Computed values

[optB88-vdW on rev-vdW-DF2 geometries] bare W(110) substrate, ordered monolayer of the carboxylic acid C12H24O3 (R-COOH → RCOO* + ½ H2, R = 11-hydroxyundecyl) (remark: this kind of calculation missed its lab check; at one density or more, a carboxylate has bent over, and binds through its carbon too): surface coverage that minimizes the energy per molecule (out of 3.54, 4.04 and 4.72) = 4.72 molecules/nm²
[rev-vdW-DF2] bare Mo(110) substrate, ordered monolayer of the thiol C11H22S (R-SH → RS* + ½ H2, R = undec-10-enyl) (remark: this kind of calculation missed its lab check): surface coverage that minimizes the energy per molecule (out of 3.58, 4.09 and 4.77) = 3.58 molecules/nm²
[BEEF-vdW on rev-vdW-DF2 geometries] bare Cu(111) substrate, ordered monolayer of the carboxylic acid C11H5F17O2 (R-COOH → RCOO* + ½ H2, R = 1H,1H,2H,2H-perfluorodecyl) (remark: this kind of calculation missed its lab check): surface coverage that minimizes the energy per molecule (out of 2.6, 3.04 and 3.64) = 3.64 molecules/nm²
[r2SCAN+rVV10 on rev-vdW-DF2 geometries] bare monoclinic HfO2(001), ordered monolayer of the sulfonic acid C4H10O3S (R-SO3H → RSO3* + H*, R = butyl, H* on a surface anion) (remark: this kind of calculation missed its lab check; at one density or more, includes a rearrangement of the surface): grafting density σ with the lower energy per molecule (tested at 2.53 and 3.79) = 2.53 molecules/nm²
[BEEF-vdW on rev-vdW-DF2 geometries] hydroxylated α-Al2O3(0001), with 15.3 bridging OH per nm², ordered monolayer of the silanetriol C6H8O3Si (O-H* + R-Si(OH)3 → O-Si(OH)2R* + H2O, R = phenyl) (remark: this kind of calculation missed its lab check; the silanes aren't cross-linked): grafting density σ with the lower energy per molecule (tested at 3.41 and 5.11) = 3.41 molecules/nm²
[rev-vdW-DF2] bare Ru(0001) substrate, ordered monolayer of the carboxylic acid C7H6O2 (R-COOH → RCOO* + ½ H2, R = phenyl) (remark: this kind of calculation missed its lab check): surface coverage that minimizes the energy per molecule (out of 3.17, 3.97 and 4.54) = 3.97 molecules/nm²
[optB88-vdW on rev-vdW-DF2 geometries] bare anatase TiO2(101), ordered monolayer of the alcohol C18H38O (R-OH → RO* + H*, R = octadecyl, H* on a surface anion) (remark: this kind of calculation missed its lab check; at one density or more, protons moved, so the layer isn't quite the equation's product): surface coverage that minimizes the energy per molecule (out of 2.58, 3.45 and 5.17) = 5.17 molecules/nm²
[BEEF-vdW on rev-vdW-DF2 geometries] α-quartz SiO2(0001) with 9.7 geminal silanols per nm², ordered monolayer of the silanetriol C2H8O3Si (O-H* + R-Si(OH)3 → O-Si(OH)2R* + H2O, R = ethyl) (remark: this kind of calculation missed its lab check; the silanes aren't cross-linked): grafting density σ with the lower energy per molecule (tested at 3.25 and 4.87) = 3.25 molecules/nm²